DFT results

Li4ScF7 (space group F-43m)
functional: DFT (r2SCAN)
bulk modulus B_0: 59 GPa

ThIr2 (space group Fd-3m)
functional: DFT (r2SCAN)
bulk modulus B_0: 216 GPa

CrBa3O6 (space group No. 148)
functional: DFT (r2SCAN)
bulk modulus B_0: 85 GPa

Nb4FeMnO12 (space group No. 18)
functional: r²SCAN+U
bulk modulus B_0: 152 GPa

Al3Ru2Mn (space group No. 123)
functional: DFT (r2SCAN)
bulk modulus B_0: 162 GPa

TcNi (space group I41/amd)
functional: DFT (r2SCAN)
bulk modulus B_0: 284 GPa

Al3Pd2Ti (space group No. 164)
functional: DFT (r2SCAN)
bulk modulus B_0: 141 GPa

AlBaNaH6 (space group No. 62)
functional: DFT (r2SCAN)
bulk modulus B_0: 34 GPa

NbNaS6 (space group No. 9)
functional: r²SCAN+rVV10
bulk modulus B_0: 29 GPa

Nb2YO5N (space group No. 14)
functional: DFT (r2SCAN)
bulk modulus B_0: 165 GPa

In2Sc3Te6 (space group No. 12)
functional: DFT (r2SCAN)
bulk modulus B_0: 33 GPa

Ca3Fe3(AsO4)4 (space group P21/c)
functional: r²SCAN+U
bulk modulus B_0: 63 GPa

Sr3As4 (space group No. 43)
functional: DFT (r2SCAN)
bulk modulus B_0: 41 GPa

SrCaCuP2O8 (space group No. 2)
functional: r²SCAN+U
bulk modulus B_0: 81 GPa

AuRbTe (space group No. 194)
functional: r²SCAN+rVV10
bulk modulus B_0: 34 GPa

IrV6Si (space group No. 200)
functional: DFT (r2SCAN)
bulk modulus B_0: 230 GPa